Calculated properties

Task: estimate the r²SCAN result for NbNi5 (space group F-43m).
Answer: permittivity at 633 nm (ε1) -7.5 and permittivity at 633 nm (ε2) 24

Q: What does r²SCAN give for ScCoGe3 (space group Cmmm)?
A: The permittivity at 633 nm (ε1) is 11 and the permittivity at 633 nm (ε2) is 21.